Relaxed structures from a DFT study of these cases:
- a 2-atom Mo cluster on bare Si(100), with buckled dimers (p(2×2))
- a single Mo adatom on bare Si(100), with buckled dimers (p(2×2))
- a 3-atom Mo cluster on bare Si(100), with buckled dimers (p(2×2))
- a 4-atom Mo cluster on bare Si(100), with buckled dimers (p(2×2))
- a 5-atom Mo cluster on bare Si(100), with buckled dimers (p(2×2))
- a 6-atom Mo cluster on bare Si(100), with buckled dimers (p(2×2))

They can include metastable forms and reference structures, such as a clean host or a free molecule. Learned potentials proposed many of the starting structures, and made any amorphous part.

A slab (H16Mo5Si56, net moment 1 μB), relaxed in r2SCAN+rVV10 with the first 32 atoms held:
77
Lattice="10.8715 0 0 0 10.8715 0 0 0 27.7" pbc="T T F"
H 0.814 0.798 2.007
H 6.227 0.815 2
H 1.92 1.904 2.007
H 7.338 1.927 2
H 3.515 3.532 2.007
H 8.969 3.509 2
H 4.622 4.638 2.007
H 10.08 4.621 2
H 6.25 6.233 2.007
H 0.791 6.251 2
H 7.356 7.34 2.007
H 1.903 7.362 2
H 3.533 8.945 2
H 8.951 8.968 2.007
H 4.644 10.056 2
H 10.057 10.074 2.007
Si 0 0 2.928
Si 5.436 0 2.928
Si 2.718 2.718 2.928
Si 8.154 2.718 2.928
Si 0 5.436 2.928
Si 5.436 5.436 2.928
Si 2.718 8.154 2.928
Si 8.154 8.154 2.928
Si 4.077 1.359 4.287
Si 9.513 1.359 4.287
Si 1.359 4.077 4.287
Si 6.795 4.077 4.287
Si 4.077 6.795 4.287
Si 9.513 6.795 4.287
Si 1.359 9.513 4.287
Si 6.795 9.513 4.287
Si 2.715 0.028 5.649
Si 0.022 2.695 5.636
Si 2.707 5.441 5.609
Si 8.121 5.453 5.647
Si 0.01 8.14 5.637
Si 5.46 8.141 5.635
Si 5.426 2.732 5.665
Si 8.155 10.859 5.67
Si 9.478 4.036 6.925
Si 4.129 9.546 6.945
Si 6.773 1.359 7.038
Si 4.039 4.135 6.993
Si 1.355 6.768 6.987
Si 9.528 9.462 7.022
Si 1.421 1.417 7.067
Si 6.75 6.774 7.076
Si 2.853 8.092 8.233
Si 0.018 0.013 8.303
Si 8.091 2.788 8.341
Si 0.021 5.301 8.273
Si 5.406 0.012 8.39
Si 8.185 8.082 8.389
Si 2.732 2.859 8.462
Si 5.285 5.487 8.457
Si 1.525 9.4 9.536
Si 6.266 3.722 9.622
Si 9.392 1.157 9.666
Si 4.533 1.956 9.678
Si 9.4 6.269 9.73
Si 7.028 9.727 9.688
Si 1.254 4.098 9.897
Si 3.997 6.901 9.908
Mo 8.353 3.144 10.833
Si 0.152 7.852 10.866
Mo 5.143 10.843 10.926
Si 1.945 6.159 10.957
Mo 8.102 7.88 10.952
Si 5.599 8.331 11.037
Mo 0.31 10.799 10.958
Si 2.748 0.06 11.137
Si 10.8 2.431 11.088
Si 7.829 5.44 11.288
Mo 8.119 0.146 11.443
Si 6.387 1.956 11.566
Si 9.687 9.27 12.243

A slab (H16Mo6Si56), relaxed in r2SCAN+rVV10 with the first 32 atoms held:
78
Lattice="10.8715 0 0 0 10.8715 0 0 0 27.7" pbc="T T F"
H 0.814 0.798 2.007
H 6.227 0.815 2
H 1.92 1.904 2.007
H 7.338 1.927 2
H 3.515 3.532 2.007
H 8.969 3.509 2
H 4.622 4.638 2.007
H 10.08 4.621 2
H 6.25 6.233 2.007
H 0.791 6.251 2
H 7.356 7.34 2.007
H 1.903 7.362 2
H 3.533 8.945 2
H 8.951 8.968 2.007
H 4.644 10.056 2
H 10.057 10.074 2.007
Si 0 0 2.928
Si 5.436 0 2.928
Si 2.718 2.718 2.928
Si 8.154 2.718 2.928
Si 0 5.436 2.928
Si 5.436 5.436 2.928
Si 2.718 8.154 2.928
Si 8.154 8.154 2.928
Si 4.077 1.359 4.287
Si 9.513 1.359 4.287
Si 1.359 4.077 4.287
Si 6.795 4.077 4.287
Si 4.077 6.795 4.287
Si 9.513 6.795 4.287
Si 1.359 9.513 4.287
Si 6.795 9.513 4.287
Si 5.453 2.733 5.597
Si 10.8 2.774 5.623
Si 2.682 5.489 5.633
Si 2.721 10.83 5.615
Si 8.149 5.441 5.684
Si 0.007 8.123 5.672
Si 5.461 8.129 5.651
Si 8.204 10.852 5.686
Si 1.278 1.331 6.835
Si 4.136 4.169 6.881
Si 6.834 1.431 6.962
Si 3.997 9.385 7
Si 9.542 4.146 7.105
Si 1.302 6.737 7.1
Si 6.837 6.832 7.079
Si 9.561 9.467 7.107
Si 2.624 2.825 7.975
Si 5.349 0.043 8.132
Si 8.184 2.739 8.426
Si 5.426 5.447 8.383
Si 0.261 10.77 8.419
Si 2.698 8.007 8.526
Si 10.743 5.554 8.635
Si 8.343 7.966 8.558
Si 7.095 9.933 9.219
Si 3.637 1.26 9.297
Si 9.425 1.129 9.641
Si 1.414 3.827 9.696
Si 6.727 4.062 9.772
Si 3.896 6.421 9.903
Si 0.58 8.514 10.06
Mo 2.353 10.099 10.055
Mo 9.637 7.066 10.429
Si 0.769 1.523 10.512
Mo 5.351 0.11 10.791
Si 5.2 2.615 10.803
Si 7.454 6.075 10.752
Si 4.396 8.567 10.918
Si 7.874 0.19 11.12
Si 3.251 4.325 11.161
Mo 7.178 8.467 11.185
Si 9.553 9.206 11.622
Mo 3.1 1.607 11.69
Si 0.787 10.524 11.997
Mo 3.302 10.33 12.55
Si 5.59 9.317 12.838
